DFT results

formula & case & method & remark & result \\
\hline
clean Ru(0001) & C atom (bonded to 3 H and N) of intact adsorbed MeNH2, adsorption density 0.99 nm⁻² & r2SCAN ΔSCF on r2SCAN+rVV10 geometries & its lab check passed, but had no case like this & carbon 1s electron binding energy below the Fermi level after calibration against a single experimental peak 285.70 eV \\
α-cristobalite SiO2(101) surface with 4.9 single silanol groups per nm² & C atom (in a molecule with no bond to the surface; bonded to 2 H, N and C; one of 2 alike) of intact adsorbed trimethyl(pyrrolidino)silane, adsorption density 0.61 nm⁻² & HSE06 ΔSCF on r2SCAN+rVV10 geometries & its lab check passed, but had no case like this & C 1s XPS binding energy referred to the vacuum level of the surface before adsorption and calibrated to a single measured peak 291.25 eV \\
amorphous Al2O3 with 7.2 OH per nm² & C atom (in a molecule with no bond to the surface; bonded to 2 O and C) of intact adsorbed CF3COOH, coverage 0.90 per nm² & r2SCAN ΔSCF on r2SCAN+rVV10 geometries & its lab check passed, but had no case like this; one small patch, and a learned potential made the glass; the surface is metastable, as it has a lower form; at best metastable, as a reacted form is lower; less sure, as electrons probably drifted into a level that the hole pulls down & C 1s XPS binding energy referred to the vacuum level of the surface before adsorption and calibrated to a single measured peak 294.70 eV \\
half-monolayer (2×1) phase of O in triply coordinated sites on Mo(110) & C atom (bonded to 3 H and Si; one of 3 alike) of intact adsorbed SiMe3Cl, adsorption density 0.89 nm⁻² & r2SCAN ΔSCF on r2SCAN+rVV10 geometries & its lab check passed, but had no case like this; at best metastable, as a reacted form is lower; the hole is probably overscreened in this small cell & carbon 1s electron binding energy below the Fermi level after calibration against a single experimental peak 284.40 eV \\
silicon (100) surface in the 2×1 reconstruction with one chlorine atom bonded to each dimer atom & C atom (in C6H10; bonded to 3 H and C; one of 2 alike) of reacted 3-hexyne (turned into C6H10Cl (with Cl from the slab, on Si)), adsorption density 0.85 nm⁻² & r2SCAN ΔSCF on r2SCAN+rVV10 geometries & other products may be lower & C 1s XPS binding energy referred to the vacuum level of the surface before adsorption and calibrated to a single measured peak 289.88 eV \\
clean RuAl(110) surface & C atom (in C11H22HfN3; bonded to 2 C and Hf, and to Al and Ru of the surface) of reacted HfCp(NMe2)3 (split into C11H22HfN3 (on Al and Ru) and H (on Ru)), adsorption density 1.00 nm⁻² & RPBE ΔSCF on r2SCAN+rVV10 geometries & its lab check passed, but had no case like this; other products may be lower & carbon 1s electron binding energy below the Fermi level after calibration against a single experimental peak 283.78 eV \\
pristine (-111) facet of m-HfO2 & C atom (bonded to 3 H and N; one of 4 alike) of intact adsorbed SiMe2(NMe2)2, adsorption density 0.76 nm⁻² & HSE06 ΔSCF on r2SCAN+rVV10 geometries & its lab check passed, but had no case like this; at best metastable, as a reacted form is lower & C 1s XPS binding energy referred to the vacuum level of the surface before adsorption and calibrated to a single measured peak 291.09 eV \\